Calculated properties

formula & symmetry & system & method & result \\
\hline
Nb$_{6}$RuPd & Pm$\bar{3}$, no. 200 & (201) face & DFT-r2SCAN & work function 4.01 eV \\
LaCO & C2/m & - & DFT-r2SCAN & magnetic moment 0.00 μB per atom \\
Ni$_{3}$Pt & Pmmm, no. 47 & (021) face & DFT-r2SCAN & work function 4.89 eV \\
Fe$_{3}$Co$_{4}$Ge & Im$\bar{3}$m, no. 229 & (110) face, slab: large & the study of adsorption in BEEF-vdW (on RPBE's structures) & spread of the adsorption energy of O over BEEF-vdW's ensemble 0.22 eV \\
alpha-titanium carbosilicide & - & double counting: fixed, kelvin: 600, wavelength: 633 & r2SCAN+DMFT at 600 K with a fixed double counting, paramagnetic, from the conductivity under 0.5 eV & plasma energy of the conductivity under 0.5 eV by DMFT 4.33 eV \\
YTi$_{2}$O$_{5}$ & Pmn2$_{1}$, no. 31 & - & r2SCAN+U & density 4.30 g/cm³; energy above competing phases 71 meV/atom \\
AgVTeO$_{6}$ & P$\bar{3}$1c, no. 163 & - & r2SCAN+U & bulk modulus 86 GPa \\
Sr$_{15}$AgCu$_{8}$O$_{24}$ & C2, no. 5 & - & r2SCAN+U & shear modulus 56 GPa; Young's modulus 144 GPa \\